First-principles data

r2SCAN+U run on Ba2NiRhO6 (Fm-3m) finished: elastic constant (C11) = 218 GPa, elastic constant (C12) = 100 GPa, elastic constant (C44) = 86.4 GPa
r2SCAN+rVV10 run on CuZrF₆·4H₂O (#14) finished: elastic constant (C46) = -2.2 GPa
r2SCAN run on La5 N1 Si3 (#140) finished: elastic constant (C11) = 101 GPa, elastic constant (C12) = 27.6 GPa, elastic constant (C13) = 35.6 GPa, elastic constant (C33) = 91.4 GPa, elastic constant (C44) = 32.4 GPa, elastic constant (C66) = 19.6 GPa
r2SCAN+U run on CrSiO2 (P2/c) finished: elastic constant (C44) = 60.9 GPa, elastic constant (C55) = 107 GPa, elastic constant (C66) = 113 GPa, elastic constant (C15) = 19.0 GPa, elastic constant (C25) = -17.9 GPa, elastic constant (C35) = 31.3 GPa
r2SCAN run on P1 S5 Sc6 (#12) finished: elastic constant (C46) = 26.3 GPa
r2SCAN+U run on Ag2 Fe1 O6 Sb1 (#14) finished: elastic constant (C46) = -4.3 GPa
r2SCAN run on Co1 Mg1 Zn11 (#12) finished: elastic constant (C11) = 130 GPa, elastic constant (C12) = 64.2 GPa, elastic constant (C13) = 67.4 GPa, elastic constant (C22) = 120 GPa, elastic constant (C23) = 84.8 GPa, elastic constant (C33) = 143 GPa
r2SCAN run on Cu3 Sc2 Y1 (#123) finished: elastic constant (C11) = 136 GPa, elastic constant (C12) = 64.2 GPa, elastic constant (C13) = 63.3 GPa, elastic constant (C33) = 139 GPa, elastic constant (C44) = 41.6 GPa, elastic constant (C66) = 47.9 GPa
r2SCAN run on Bi1 C1 Sn1 Y4 (#63) finished: elastic constant (C11) = 134 GPa, elastic constant (C12) = 30.4 GPa, elastic constant (C13) = 41.1 GPa, elastic constant (C22) = 150 GPa, elastic constant (C23) = 30.9 GPa, elastic constant (C33) = 134 GPa
r2SCAN run on In7Ga (Fm-3m) (remark: elastically unstable) finished: elastic constant (C11) = 42.8 GPa, elastic constant (C12) = 44.8 GPa, elastic constant (C44) = 4.6 GPa
r2SCAN run on Au7 Cu1 (#225) finished: elastic constant (C11) = 173 GPa, elastic constant (C12) = 146 GPa, elastic constant (C44) = 33.7 GPa
r2SCAN+rVV10 run on Cl2 H1 K1 (#140) finished: elastic constant (C11) = 37.9 GPa, elastic constant (C12) = 18.1 GPa, elastic constant (C13) = 10.7 GPa, elastic constant (C33) = 23.6 GPa, elastic constant (C44) = 8.3 GPa, elastic constant (C66) = 18.4 GPa
r2SCAN run on Pt5Cu (C2/m) finished: elastic constant (C46) = 7.8 GPa
r2SCAN+rVV10 run on N1 Y2 (#164) finished: elastic constant (C11) = 197 GPa, elastic constant (C12) = 50.7 GPa, elastic constant (C13) = 28.2 GPa, elastic constant (C33) = 159 GPa, elastic constant (C44) = 18.4 GPa, elastic constant (C14) = -7.6 GPa
r2SCAN run on Mo4 N3 (#44) finished: elastic constant (C11) = 626 GPa, elastic constant (C12) = 219 GPa, elastic constant (C13) = 209 GPa, elastic constant (C22) = 603 GPa, elastic constant (C23) = 233 GPa, elastic constant (C33) = 653 GPa
r2SCAN run on P2 Sc3 (#62) finished: elastic constant (C44) = 74.3 GPa, elastic constant (C55) = 65.6 GPa, elastic constant (C66) = 76.9 GPa
r2SCAN run on La2 N4 W1 (#70) finished: elastic constant (C11) = 185 GPa, elastic constant (C12) = 61.3 GPa, elastic constant (C13) = 87.4 GPa, elastic constant (C22) = 195 GPa, elastic constant (C23) = 68.2 GPa, elastic constant (C33) = 277 GPa
r2SCAN run on Cu1 H4 Na2 O4 (#33) finished: elastic constant (C44) = 26.9 GPa, elastic constant (C55) = 24.4 GPa, elastic constant (C66) = 25.0 GPa
r2SCAN run on Au3 Pd1 Sr4 (#25) finished: elastic constant (C44) = 24.0 GPa, elastic constant (C55) = 18.5 GPa, elastic constant (C66) = 24.9 GPa
r2SCAN+rVV10 run on C₁₁H₁₈EuI₂N₄O₃ (#2) finished: elastic constant (C44) = 9.6 GPa, elastic constant (C55) = 6.1 GPa, elastic constant (C66) = 6.3 GPa, elastic constant (C14) = 0.7 GPa, elastic constant (C15) = -2.6 GPa, elastic constant (C16) = -1.1 GPa
r2SCAN run on Ge2 Mg1 O6 Zn1 (#15) finished: elastic constant (C44) = 82.4 GPa, elastic constant (C55) = 51.3 GPa, elastic constant (C66) = 53.9 GPa, elastic constant (C15) = 40.9 GPa, elastic constant (C25) = 32.9 GPa, elastic constant (C35) = 18.6 GPa
r2SCAN run on Au2 In3 Sr2 (#12) finished: elastic constant (C11) = 73.1 GPa, elastic constant (C12) = 43.4 GPa, elastic constant (C13) = 32.9 GPa, elastic constant (C22) = 85.7 GPa, elastic constant (C23) = 43.1 GPa, elastic constant (C33) = 68.0 GPa
r2SCAN run on Sr5InGa4 (P4/mmm) finished: elastic constant (C11) = 53.3 GPa, elastic constant (C12) = 14.3 GPa, elastic constant (C13) = 16.6 GPa, elastic constant (C33) = 56.3 GPa, elastic constant (C44) = 30.3 GPa, elastic constant (C66) = 30.1 GPa
r2SCAN run on Ga2 La2 Pd1 (#12) finished: elastic constant (C46) = 3.6 GPa
r2SCAN run on Fr3Ca2H7 (I4/mmm) finished: elastic constant (C11) = 40.2 GPa, elastic constant (C12) = 10.2 GPa, elastic constant (C13) = 8.0 GPa, elastic constant (C33) = 34.7 GPa, elastic constant (C44) = 8.6 GPa, elastic constant (C66) = 18.4 GPa
r2SCAN run on LaMgPd4 (F-43m) finished: elastic constant (C11) = 158 GPa, elastic constant (C12) = 98.5 GPa, elastic constant (C44) = 38.7 GPa
r2SCAN run on Al2 Sr8 Zn1 (#12) finished: elastic constant (C44) = 17.7 GPa, elastic constant (C55) = 7.9 GPa, elastic constant (C66) = 18.0 GPa, elastic constant (C15) = -3.0 GPa, elastic constant (C25) = 0.5 GPa, elastic constant (C35) = -1.6 GPa
r2SCAN run on La2Ni2GeSi (P-6m2) finished: elastic constant (C11) = 141 GPa, elastic constant (C12) = 92.8 GPa, elastic constant (C13) = 62.5 GPa, elastic constant (C33) = 133 GPa, elastic constant (C44) = 32.4 GPa
r2SCAN run on Mg2PtAu6 (C2/m) finished: elastic constant (C44) = 51.8 GPa, elastic constant (C55) = 35.2 GPa, elastic constant (C66) = 51.3 GPa, elastic constant (C15) = -3.5 GPa, elastic constant (C25) = 6.5 GPa, elastic constant (C35) = -1.3 GPa
r2SCAN+rVV10 run on C₈H₇NdO₉ (#2) finished: elastic constant (C45) = 1.4 GPa, elastic constant (C46) = -4.3 GPa, elastic constant (C56) = 5.8 GPa
r2SCAN run on Ga3 Ir2 Sc2 (#12) finished: elastic constant (C11) = 183 GPa, elastic constant (C12) = 108 GPa, elastic constant (C13) = 86.4 GPa, elastic constant (C22) = 245 GPa, elastic constant (C23) = 117 GPa, elastic constant (C33) = 185 GPa
r2SCAN+rVV10 run on Cu1 Mn1 Te3 Y1 (#63) finished: elastic constant (C11) = 103 GPa, elastic constant (C12) = 9.5 GPa, elastic constant (C13) = 0.0 GPa, elastic constant (C22) = 27.2 GPa, elastic constant (C23) = 11.0 GPa, elastic constant (C33) = 79.1 GPa